Computed values

With MACE-MPA-0 (machine-learned potential), we obtain for Au3ZnAl2 (P4/mmm) a bulk modulus K of 116 GPa.

Calculations on SrAg2GaGe (Imm2) with HSE yield a bulk modulus K of 58 GPa.

Calculations on Eu2Mg2SiGe (Pmc21) with MACE-MPA-0 (machine-learned potential) yield a bulk modulus K of 45 GPa.

With GGA-PBEsol, we obtain for GaAl4P5 (I-4m2) a bulk modulus K of 87 GPa.